{"compound": "tetragonal Al2GeSe", "space_group": "#122", "system": "-2.4% biaxial strain in the (001) plane, other dimensions held", "method": "HSE06", "electron band mass [mₑ]": 0.32}
{"compound": "PbCdSe2", "space_group": "P3m1", "system": "at 2 GPa", "method": "PBEsol", "electron band mass [mₑ]": 0.21}
{"compound": "trigonal Ba2O9SrTiZr2", "space_group": "#164", "method": "HSE06", "electron band mass [mₑ]": 0.60}
{"compound": "AgGaSe2", "space_group": "Ibam", "method": "HSE06", "remark": "doubtful: it relaxed to a cell whose proportions differ from the given one's by over 8%", "electron band mass [mₑ]": 0.21}
{"compound": "tetragonal ordered In0.4Al0.6As0.8P0.2", "space_group": "#119", "method": "PBEsol", "electron band mass [mₑ]": 0.08}
{"compound": "rhombohedral AgS2Y", "space_group": "#160", "method": "r²SCAN", "electron band mass [mₑ]": 0.61}
{"compound": "C10H16N2O3Te4", "space_group": "C2/c", "method": "r²SCAN+D3(BJ)", "electron band mass [mₑ]": 3.92}
{"compound": "Sn4TiS4Se6", "space_group": "P3m1", "method": "rev-vdW-DF2", "remark": "doubtful: the gap is so narrow that the bands may be inverted", "electron band mass [mₑ]": 0.64}